Calculated properties

[HSE06+D3(BJ)] NbSiSe (P4/nmm), sheet, 3 layers (remark: doubtful): work function = 4.59 eV
[MS-PBEl] triclinic AuAsTe (P1̄), (010) surface, film 10.7 angstroms in thickness: work function = 4.12 eV
[hybrid DFT (HSE06)] CaAu₂Si₂, (100) thin film, ca. 11 Å thick: work function = 4.35 eV
[hybrid DFT (HSE06)] tetragonal TaMo (P4mm), (110) surface, film 4.5 angstroms in thickness: work function = 4.57 eV
[r2SCAN+SOC] orthorhombic TaAlB (Cmcm), (001) surface, film 6.2 angstroms in thickness: work function = 4.22 eV
[DFT-PBEsol] tetragonal TaNbCrFe (P4mm), (110) surface, film 4.3 angstroms in thickness: work function = 4.46 eV
[r2SCAN+rVV10] rhombohedral BaNi₃ (R3̄m), (112̄0) surface, film 10.2 angstroms in thickness (remark: doubtful: the cells may be in different spin or electronic states, so their differences needn't come from the stated change): work function = 3.05 eV
[vdW-DF-cx] TiNiGeSi (Pmn21), (100) surface, 5.8 Å film: work function = 4.33 eV
[r2SCAN+SOC] Zr4TiIn5 (P4/mmm), (110) surface, 4.4 Å film: work function = 3.96 eV
[r2SCAN+SOC] MgTi2Pt2 (P4/mbm), (100) surface, 3.8 Å film: work function = 4.05 eV
[r2SCAN+rVV10] NbNi2Sn (Fm-3m), (110) surface, 6.5 Å film: work function = 4.77 eV
[HISS] rhombohedral Ba₂CaBiO₆ (R3̄), (112̄0) surface, film 12.3 angstroms in thickness: work function = 6.92 eV
[HSE12s] HfNiSi (R-3m), (10-11) surface, 7.0 Å film: work function = 4.03 eV
[vdW-DF] tetragonal LaScTiIr₂ (I4̄m2), (100) surface, film 8.5 angstroms in thickness: work function = 2.70 eV
[BEEF-vdW] La3Zn2Al (P4/mmm), (110) surface, 13.0 Å film: work function = 3.23 eV
[hybrid DFT (HSE06)] rhombohedral ordered Ba₀.₅Ca₀.₅F (R3̄m), (101̄0) surface, film 3.8 angstroms in thickness: work function = 2.42 eV